We ran BEEF-vdW against the same mixture on GaAlH6 [R-3, no. 148] (compare: mixture) and found that its formation energy from competing phases (BEEF-vdW) is 174 meV/atom.
We ran DFT-PBE on Re3Ga [P6_3/mmc, no. 194] and found that its net magnetization is 0.00 μB per atom.
We ran r²SCAN+rVV10 on Zr2CCl2 [P-3m1, no. 164] and found that its spectral width of the hyperbolic region is 1.12 eV, its CIELAB chroma is 21, its L* is 64, its a* is 13, its CIELAB b* is 17 and its minimum plasma frequency over polarization directions is 0.29 eV.
When SrCaNi2P2 [P6_3/mmc, no. 194] is calculated with phonons alone in PBEsol, at 300 K, the electron mean free path at 300 K is 8.3 nm.
We ran DFT-r2SCAN on RbLiTe [P4/nmm] and found that its computed electronic band gap is 2.86 eV.
When TaPt2 [Immm, no. 71] is calculated with isotropic Eliashberg theory in PBEsol, the T_c (isotropic Migdal–Eliashberg) is 0.3 K.
When AgGaSiSe4 [I-4] is calculated with DFT-r2SCAN, the average volume per atom is 25.5 Å³/atom.
We ran r²SCAN+rVV10 on NaMo2Te4F [P6_3/mmc, no. 194] and found that its average volume per atom is 24.1 Å³/atom.
Experimentally, La2Be2O5 (C2/c) has a static permittivity of 25. We ran DFT-r2SCAN on La2Be2O5 [C2/c] and found that its ε_s is 36.9.
When Ca2Ti3N5 [R-3m, no. 166] is calculated with DFT-r2SCAN, the D_calc is 4.42 g/cc, the formation energy with respect to competing phases is 21 meV/atom, the crystal binding energy relative to isolated atoms is 5.89 eV atom⁻¹ and the DOS at the Fermi level is 0.20 per eV per atom.
We ran DFT-r2SCAN on Li6Tl2P [P-3m1] and found that its computed electronic band gap is 0.00 eV.
When Li9Zn2P2F7 [Cmcm] is calculated with DFT-r2SCAN, the enthalpy of formation is -2.38 eV atom⁻¹.
We ran r²SCAN+rVV10 on chalcopyrite manganese germanium diphosphide and found that its hole effective mass in the heaviest direction is 2.10 m_e, its vertical energy spacing from the valence band edge to the next band below is 0.00 eV, its smallest splitting between the lowest and next conduction bands near the conduction band minimum is 0.11 eV and its closest approach in energy of the top valence band to the next lower band around the VBM is 0.00 eV.
When ScZrN [R3m, no. 160] is calculated with anisotropic Eliashberg theory in PBEsol, the critical temperature within the anisotropic Migdal–Eliashberg formalism is 0.0 K.
We ran DFT-r2SCAN on Be(N3)Br [C2/c, no. 15] and found that its high-frequency dielectric constant ε_∞ is 2.98.
When MgB2H6 [R-3, no. 148] is calculated with DFT-r2SCAN, the D_calc is 1.11 g/cc, the formation energy with respect to competing phases is 112 meV/atom and the crystal binding energy relative to isolated atoms is 3.27 eV atom⁻¹.
We ran DFT-r2SCAN on Lu3GaO6 [Cmc21] and found that its enthalpy of formation is -3.42 eV atom⁻¹.
When CsRh2Si2 [I4/mmm, no. 139] is calculated with r²SCAN+rVV10, the enthalpy of formation is -0.55 eV atom⁻¹.
When CuSi4P3 [Amm2, no. 38] is calculated with DFT-r2SCAN, the enthalpy of formation is -0.18 eV atom⁻¹.
When Ag2YBiS4 [R-3m] is calculated with PBE, averaged at 300 K, the average hole effective mass is 0.607 m_e.
When Pd2AuIn [I4/mmm] is calculated with DFT-r2SCAN, the enthalpy of formation is -0.47 eV atom⁻¹.
When CsKMg2F6 [Fm-3m, no. 225] is calculated with DFT-r2SCAN, the direction-averaged CLTE at 300 K (full QHA with r2SCAN) is 21.7 ppm/°C and the proportion of the positive part of the thermal expansion coefficient α at 300 K cancelled by phonons with Grüneisen parameter γ < 0, from the r2SCAN functional is 0.0 %.
When Th2AsN2 [P-3m1, no. 164] is calculated with r²SCAN+rVV10, the enthalpy of formation is -1.72 eV atom⁻¹.
We ran r²SCAN+rVV10 on ZrRe [Pm-3m, no. 221] and found that its net magnetization is 0.00 μB per atom.
When OsBe2 [Fd-3m, no. 227] is calculated with DFT-r2SCAN, the average volume per atom is 9.6 Å³/atom.
We ran DFT-r2SCAN on BaCa3Hg4 [P4/mmm, no. 123] and found that its average volume per atom is 28.6 Å³/atom.
We ran DFT-r2SCAN on MgBe4S5 [Cmc2_1, no. 36] and found that its D_calc is 2.31 g/cc, its formation energy with respect to competing phases is 46 meV/atom and its crystal binding energy relative to isolated atoms is 4.43 eV atom⁻¹.
When RbPd2Sb2 [C2/m] is calculated with DFT-r2SCAN, the r2SCAN resistivity of a square wire of width 8 nm at 300 K is 45.0 μΩ·cm.
When Y2C2BrF [C2/m, no. 12] is calculated with r²SCAN+rVV10, from the Fermi surface, the mean plasma frequency is 4.03 eV.
We ran DFT-r2SCAN on LiBiOBr2 [P4/nmm] and found that its hole effective mass in the heaviest direction is 7.05 m_e, its vertical energy spacing from the valence band edge to the next band below is 0.12 eV, its smallest splitting between the lowest and next conduction bands near the conduction band minimum is 0.57 eV, its closest approach in energy of the top valence band to the next lower band around the VBM is 0.00 eV and its electron effective mass averaged in the layer plane from r2SCAN is 0.26 m_e.
When KYCdTe3 [Cmcm, no. 63] is calculated with r²SCAN+rVV10, the computed electronic band gap is 1.80 eV.
Experiment gives NbP2 (C2/m) a density of 5.392 g/cm³ (X-ray). We ran r²SCAN+rVV10 on niobium diphosphide [C2/m, no. 12] and found that its D_calc is 5.36 g/cc, its formation energy with respect to competing phases is -26 meV/atom, its crystal binding energy relative to isolated atoms is 5.41 eV atom⁻¹ and its DOS at the Fermi level is 0.04 per eV per atom.